a Rb2Se(110) (Fm-3m)/SrTiO3(110) (Pm-3m) junction was studied in r²SCAN+rVV10, where its ideal work of separation equals 0.765 J m⁻², its shortest interatomic distance across the interface equals 2.80 Å and its interfacial dipole equals -1.62 eV.

P63/mmc ScAl3C3(0001) on Pnma LaYO3(110) was studied in r²SCAN+rVV10, where its ideal work of separation equals 1.91 J m⁻², its shortest interatomic distance across the interface equals 2.02 Å and its interfacial dipole equals 1.11 eV.